DFT-LDA run on m-phase Hf0.5Zr0.5O2 with P21/c symmetry, -1% biaxial strain relative to the polar phase's (111) plane, lowest-energy orientation for this phase, one Hf16Zr16O64 SQS cell (remark: not checked against measurements; the monoclinic phase is strongly distorted) finished: εr^S (static, mean) = 21.8, static permittivity normal to the film at fixed strain, with its long axis at about 55° to the film's normal, its twofold axis at about 55° to the film's normal and the normal within its acute angle = 20.6, ⟨ε∞⟩ = 5.12, smallest principal component of the clamped static dielectric tensor = 16.1, intermediate principal static dielectric constant at constant strain = 21.3, largest principal static εr at constant strain = 28.0
DFT-LDA run on anatase-type TiO2 with Ce occupying 1 of the Ti sites in 8 formula units, stress-free, space group Cmm2, the ideal anatase cell's axes a ≤ b, single domain at 0 K and fixed strain (remark: the same calculation in r2SCAN+rVV10 missed its lab check; a very soft mode makes the permittivity uncertain along one axis; functionals give different space groups; the cell is polar, so this may be a frozen ferroelectric's response) finished: orientationally averaged static dielectric constant = 62.7, zero-frequency relative permittivity along a = 93.2, static κ along the b axis = 70.3, static εr along c = 24.5
DFT-LDA run on oxygen-deficient m-HfO2, S.G. P21/c, 1.56% of the oxygen sublattice vacant without charge compensation, sharing the in-plane lattice of the polar phase's (111) film at -2% biaxial strain, in the orientation where its own energy is lowest, Hf32O63 computational cell (remark: not checked against measurements; the monoclinic phase is strongly distorted) finished: εr^S (static, mean) = 19.8, static permittivity normal to the film at fixed strain, with its long axis at about 55° to the film's normal, its twofold axis at about 55° to the film's normal and the normal within its acute angle = 19.2, ⟨ε∞⟩ = 5.14, smallest principal component of the clamped static dielectric tensor = 15.0, intermediate principal static dielectric constant at constant strain = 19.2, largest principal static εr at constant strain = 25.2
HSE06 hybrid DFT run on Hf0.5Zr0.5O2:Cd (Pca2₁, 6.25% cation-site substitution, 3.12% of O sites vacant for charge balance), cell and ions relaxed to zero stress, single Hf15Zr15Cd2O62 SQS cell finished: εr^S (static, mean) = 22.3, εa at fixed strain (static, long axis) = 19.8, static dielectric constant along b at fixed strain = 23.1, static k value along the polar c axis at fixed strain = 24.0
DFT (PBEsol) run on MgO:Be (rock salt, 2 Be_Mg in 16 f.u.), one quasi-random cell, (111) film at +1% biaxial strain, space group P1, pseudocubic axes a ≤ b ≤ c, single domain at 0 K and fixed strain (remark: the same calculation in r2SCAN+rVV10 missed its lab check; r2SCAN+rVV10 misses the rise in permittivity seen in real (Be,Mg)O films) finished: orientationally averaged static dielectric constant = 10.6, static out-of-plane permittivity = 10.4, zero-frequency relative permittivity along a = 10.3, static κ along the b axis = 10.4, static εr along c = 11.2
DFT (PBEsol) run on Si-substituted rutile TiO2 (1 Si_Ti per 8-f.u. cell), single-domain Cm film, coherent (110) epitaxy on MoO2, ideal rutile axes chosen so that a ≤ b, fixed-strain response at 0 K (remark: the same calculation in r2SCAN+rVV10 missed its lab check; for one orientation of the dopants; the cell is polar, so this may be a frozen ferroelectric's response; undoped rutile TiO2 comes out much too soft) finished: orientationally averaged static dielectric constant = 66.6, static out-of-plane permittivity = 85.6, zero-frequency relative permittivity along a = 62.5, static κ along the b axis = 62.5, static εr along c = 74.9
r²SCAN+rVV10 with PBEsol's Born charges and ε∞ run on perovskite SrTiO3 with 2 Y for Sr and 2 Al for Ti in 8 formula units, one quasi-random cell, stress-free, space group P1, pseudocubic axes a ≤ b ≤ c, single domain at 0 K and fixed strain (remark: this method missed its lab check; the cell is polar, so this may be a frozen ferroelectric's response; omits the quantum motion that keeps real SrTiO3 non-polar) finished: orientationally averaged static dielectric constant = 84.6, zero-frequency relative permittivity along a = 100, static κ along the b axis = 74.2, static εr along c = 79.0
HSE06 hybrid DFT run on Sc-substituted m-phase HfO2 (P21/c) with a Sc cation fraction of 18.8% and a compensating O-vacancy fraction of 4.69%, cell and ions relaxed to zero stress, single Hf26Sc6O61 SQS cell finished: εr^S (static, mean) = 16.1, smallest principal component of the clamped static dielectric tensor = 14.1, intermediate principal static dielectric constant at constant strain = 16.6, largest principal static εr at constant strain = 17.8
DFT-LDA run on charge-compensated La-doped tetragonal ZrO2 (P42/nmc) with La on 12.5% of cation sites and vacancies on 3.12% of O sites, 0% biaxial strain relative to the polar phase's (001) plane, lowest-energy orientation for this phase, one Zr28La4O62 SQS cell (remark: the same calculation in r2SCAN+rVV10 missed its lab check; the tetragonal cell is distorted, and is tetragonal only on average; functionals disagree widely) finished: εr^S (static, mean) = 38.8, static permittivity normal to the film at fixed strain, with its fourfold axis in the film's plane = 37.4, smallest principal component of the clamped static dielectric tensor = 25.3, intermediate principal static dielectric constant at constant strain = 35.6, largest principal static εr at constant strain = 55.5
DFT (PBEsol) run on monoclinic (P21/c) Hf0.75Zr0.25O2 with uncompensated vacancies on 3.12% of the O sites, stress-free, one quasi-random Hf24Zr8O62 cell (remark: not checked against measurements) finished: εr^S (static, mean) = 19.1, ⟨ε∞⟩ = 5.51, smallest principal component of the clamped static dielectric tensor = 15.7, intermediate principal static dielectric constant at constant strain = 19.6, largest principal static εr at constant strain = 22.0
DFT (PBEsol) run on polar orthorhombic (Pca21) HfO2 with Sc on 3.12% of the cation sites and F on 1.56% of the anion sites, stress-free, one quasi-random Hf31ScO63F cell finished: εr^S (static, mean) = 22.0, εa at fixed strain (static, long axis) = 19.7, static dielectric constant along b at fixed strain = 24.1, static k value along the polar c axis at fixed strain = 22.2
DFT-LDA run on Mn-substituted m-phase ZrO2 (P21/c) with a Mn cation fraction of 6.25% and a compensating O-vacancy fraction of 3.12%, cell and ions relaxed to zero stress, single Zr30Mn2O62 SQS cell finished: εr^S (static, mean) = 19.2, smallest principal component of the clamped static dielectric tensor = 16.3, intermediate principal static dielectric constant at constant strain = 19.9, largest principal static εr at constant strain = 21.4
r²SCAN+rVV10 run on tetragonal (P42/nmc) HfO2 with Y on 6.25% of the cation sites and compensating vacancies on 1.56% of the O sites, clamped to the polar phase's (111) plane at -3% biaxial strain, in its own lowest orientation, one quasi-random Hf30Y2O63 cell (remark: this method missed its lab check; the tetragonal cell is distorted, and is tetragonal only on average) finished: εr^S (static, mean) = 23.1, clamped out-of-plane static dielectric constant, with the fourfold axis tilted about 55° from the normal = 24.1, smallest principal component of the clamped static dielectric tensor = 16.2, intermediate principal static dielectric constant at constant strain = 25.3, largest principal static εr at constant strain = 27.9
DFT-LDA run on t-phase (P42/nmc) ZrO2 with Sc dopants on 6.25% of cation sites and both compensating (1.56%) and uncompensated (1.56%) vacancies on the O sublattice, cell and ions relaxed to zero stress, single Zr30Sc2O62 SQS cell (remark: the same calculation in r2SCAN+rVV10 missed its lab check) finished: εr^S (static, mean) = 37.9, smallest principal component of the clamped static dielectric tensor = 22.1, intermediate principal static dielectric constant at constant strain = 44.9, largest principal static εr at constant strain = 46.7
r2SCAN meta-GGA run on orthorhombic Pca2_1 HfO2:Al (6.25% of cation sites) with compensating vacancies on 1.56% and additional uncompensated vacancies on 3.12% of the O sites, cell and ions relaxed to zero stress, single Hf30Al2O61 SQS cell (remark: not checked against measurements) finished: εr^S (static, mean) = 21.8, ⟨ε∞⟩ = 4.96, εa at fixed strain (static, long axis) = 19.3, static dielectric constant along b at fixed strain = 23.6, static k value along the polar c axis at fixed strain = 22.7
DFT (PBEsol) run on In-substituted m-phase ZrO2 (P21/c) with an In cation fraction of 6.25% and a compensating O-vacancy fraction of 1.56%, cell and ions relaxed to zero stress, single Zr30In2O63 SQS cell finished: εr^S (static, mean) = 20.3, smallest principal component of the clamped static dielectric tensor = 16.7, intermediate principal static dielectric constant at constant strain = 21.2, largest principal static εr at constant strain = 22.9
r²SCAN+rVV10 run on oxygen-deficient m-Hf0.5Zr0.5O2, S.G. P21/c, 1.56% of the oxygen sublattice vacant without charge compensation, +2% biaxial strain relative to the polar phase's (111) plane, lowest-energy orientation for this phase, one Hf16Zr16O63 SQS cell (remark: not checked against measurements) finished: εr^S (static, mean) = 19.8, static permittivity normal to the film at fixed strain, with its long axis at about 55° to the film's normal, its twofold axis at about 55° to the film's normal and the normal within its obtuse angle = 20.5, ⟨ε∞⟩ = 5.07, smallest principal component of the clamped static dielectric tensor = 16.7, intermediate principal static dielectric constant at constant strain = 21.0, largest principal static εr at constant strain = 21.8
DFT-LDA run on HfO2 in the polar orthorhombic Pca2_1 structure doped with Si at 6.25% of cation sites and containing uncompensated O vacancies at 3.12% of O sites, cell and ions relaxed to zero stress, single Hf30Si2O62 SQS cell (remark: not checked against measurements) finished: εr^S (static, mean) = 22.0, ⟨ε∞⟩ = 5.65, εa at fixed strain (static, long axis) = 19.2, static dielectric constant along b at fixed strain = 23.6, static k value along the polar c axis at fixed strain = 23.1
DFT-LDA run on monoclinic (P21/c) ZrO2 with Ge on 12.5% of the cation sites, with the dopants filling adjacent cation planes in turn, normal to the polar phase's b axis, stress-free, Zr28Ge4O64 cell finished: εr^S (static, mean) = 18.9, smallest principal component of the clamped static dielectric tensor = 16.5, intermediate principal static dielectric constant at constant strain = 19.4, largest principal static εr at constant strain = 20.8
r2SCAN meta-GGA run on Al-substituted m-phase HfO2 (P21/c) with an Al cation fraction of 12.5% and a compensating O-vacancy fraction of 3.12%, 0% biaxial strain relative to the polar phase's (001) plane, lowest-energy orientation for this phase, one Hf28Al4O62 SQS cell (remark: not checked against measurements) finished: εr^S (static, mean) = 18.2, out-of-plane static permittivity at fixed strain, long axis along the film normal and twofold axis in plane = 14.9, ⟨ε∞⟩ = 4.41, smallest principal component of the clamped static dielectric tensor = 14.8, intermediate principal static dielectric constant at constant strain = 18.6, largest principal static εr at constant strain = 21.2
r²SCAN+rVV10 run on Sr-substituted m-phase Hf0.5Zr0.5O2 (P21/c) with a Sr cation fraction of 3.12% and a compensating O-vacancy fraction of 1.56%, +2% biaxial strain relative to the polar phase's (001) plane, lowest-energy orientation for this phase, one Zr16Hf15SrO63 SQS cell (remark: not checked against measurements) finished: εr^S (static, mean) = 18.6, εzz(0) at fixed strain, z along the film normal, long and twofold axes perpendicular to z = 20.9, ⟨ε∞⟩ = 4.66, smallest principal component of the clamped static dielectric tensor = 15.7, intermediate principal static dielectric constant at constant strain = 19.1, largest principal static εr at constant strain = 20.9
DFT-LDA run on dual cation-doped m-ZrO2 (P21/c) with Gd on 6.25% and Sc on 6.25% of cation sites and charge-compensating vacancies on 3.12% of O sites, cell and ions relaxed to zero stress, single Zr28Gd2Sc2O62 SQS cell finished: εr^S (static, mean) = 19.0, smallest principal component of the clamped static dielectric tensor = 16.5, intermediate principal static dielectric constant at constant strain = 19.3, largest principal static εr at constant strain = 21.2
DFT (PBEsol) run on ZrO2:La (Pca2₁, 12.5% cation-site substitution, 3.12% of O sites vacant for charge balance), cell and ions relaxed to zero stress, single Zr28La4O62 SQS cell (remark: the polar phase is strongly distorted) finished: εr^S (static, mean) = 31.5, εa at fixed strain (static, long axis) = 25.1, static dielectric constant along b at fixed strain = 32.8, static k value along the polar c axis at fixed strain = 36.8
DFT (PBEsol) run on SrTiO3 perovskite, (110) film at -3% biaxial strain, space group Imm2, pseudocubic axes a ≤ b, single domain at 0 K and fixed strain (remark: the same calculation in r2SCAN+rVV10 missed its lab check; functionals disagree on whether it's polar; the cell is polar, so this may be a frozen ferroelectric's response; omits the quantum motion that keeps real SrTiO3 non-polar) finished: orientationally averaged static dielectric constant = 208, static out-of-plane permittivity = 248, zero-frequency relative permittivity along a = 270, static κ along the b axis = 271, static εr along c = 82.5
DFT (PBEsol) run on polar orthorhombic (Pca21) Hf0.5Zr0.5O2 with Sc on 12.5% of the cation sites and compensating vacancies on 3.12% of the O sites, (001) film at +2% biaxial strain, one quasi-random Hf14Zr14Sc4O62 cell (remark: not checked against measurements) finished: εr^S (static, mean) = 28.6, static dielectric constant normal to the film at fixed strain = 33.3, ⟨ε∞⟩ = 5.21, εa at fixed strain (static, long axis) = 22.4, static dielectric constant along b at fixed strain = 30.0, static k value along the polar c axis at fixed strain = 33.3
DFT (PBEsol) run on monoclinic P21/c ZrO2 doped with 9.38% Ti on the cation sites, cell and ions relaxed to zero stress, single Zr29Ti3O64 SQS cell finished: εr^S (static, mean) = 22.1, smallest principal component of the clamped static dielectric tensor = 17.6, intermediate principal static dielectric constant at constant strain = 23.0, largest principal static εr at constant strain = 25.7
DFT-LDA run on anatase TiO2 with 6 Zr for Ti in 8 formula units, one quasi-random cell, stress-free, space group P-1, the ideal anatase cell's axes a ≤ b, single domain at 0 K and fixed strain (remark: the same calculation in r2SCAN+rVV10 missed its lab check) finished: orientationally averaged static dielectric constant = 20.5, zero-frequency relative permittivity along a = 22.0, static κ along the b axis = 23.9, static εr along c = 15.7
DFT-LDA run on MgO:Be (rock salt, 1 Be_Mg in 16 f.u.), monodomain R3m crystal, stress-free lattice, a ≤ b ≤ c in the pseudocubic frame, fixed-strain values at 0 K (remark: the same calculation in r2SCAN+rVV10 missed its lab check; r2SCAN+rVV10 misses the rise in permittivity seen in real (Be,Mg)O films) finished: orientationally averaged static dielectric constant = 9.96, zero-frequency relative permittivity along a = 9.96, static κ along the b axis = 9.96, static εr along c = 9.96
r²SCAN+rVV10 run on charge-compensated Sr-doped tetragonal Hf0.75Zr0.25O2 (P42/nmc) with Sr on 6.25% of cation sites and vacancies on 3.12% of O sites, cell and ions relaxed to zero stress, single Hf23Zr7Sr2O62 SQS cell (remark: this method missed its lab check; the tetragonal cell is distorted, and is tetragonal only on average; linear only in small fields) finished: εr^S (static, mean) = 28.5, smallest principal component of the clamped static dielectric tensor = 26.0, intermediate principal static dielectric constant at constant strain = 27.2, largest principal static εr at constant strain = 32.2
DFT (PBEsol) run on Hf0.5Zr0.5O2:Lu (Pca2₁, 6.25% cation-site substitution, 1.56% of O sites vacant for charge balance), (111) thin film under +2% biaxial strain, one quasirandom Hf15Zr15Lu2O63 supercell (remark: not checked against measurements) finished: εr^S (static, mean) = 27.3, static dielectric constant normal to the film at fixed strain = 25.6, ⟨ε∞⟩ = 5.24, εa at fixed strain (static, long axis) = 22.4, static dielectric constant along b at fixed strain = 29.0, static k value along the polar c axis at fixed strain = 30.4
r²SCAN+rVV10 run on ZrO2:Sr (Pca2₁, 3.12% cation-site substitution, 1.56% of O sites vacant for charge balance), cell and ions relaxed to zero stress, single Zr31SrO63 SQS cell finished: εr^S (static, mean) = 25.2, εa at fixed strain (static, long axis) = 21.6, static dielectric constant along b at fixed strain = 26.3, static k value along the polar c axis at fixed strain = 27.6
DFT (PBEsol) run on ZrO2:Ba (Pca2₁, 3.12% cation-site substitution, 1.56% of O sites vacant for charge balance), (111) thin film under 0% biaxial strain, one quasirandom Zr31BaO63 supercell (remark: not checked against measurements) finished: εr^S (static, mean) = 26.6, static dielectric constant normal to the film at fixed strain = 26.9, ⟨ε∞⟩ = 5.48, εa at fixed strain (static, long axis) = 23.1, static dielectric constant along b at fixed strain = 28.3, static k value along the polar c axis at fixed strain = 28.4